Computed values

| Crystal | Space group | Case | Method | Remark | Elastic stiffness constant C44 [GPa] | VRH Poisson's ratio | Polycrystalline longitudinal elastic wave velocity vl [km s⁻¹] | Aggregate shear-wave velocity VS [km s⁻¹] | Debye temperature (elastic) [K] |
|---|---|---|---|---|---|---|---|---|---|
| tetragonal FeIr4La2Si3 | No. 115 | - | PET-OMat-S (machine-learned potential) | not the ground state | 68.99 | 0.319 | 4.585 | 2.366 | 302.4 |
| rhombohedral Al3Rh4Sc | No. 166 | in the ScRh4Ga3 lattice | MACE-MPA-0 (machine-learned potential) | - | 76.80 | 0.290 | 6.008 | 3.267 | 444.4 |
| tetragonal AuInMn | No. 107 | - | PET-OMat-S (machine-learned potential) | - | 20.19 | 0.378 | 3.002 | 1.331 | 169.2 |
| WRu2Zn | Fm-3m | - | vdW-DF3-opt1 | - | 132.6 | 0.319 | 5.682 | 2.928 | 405.4 |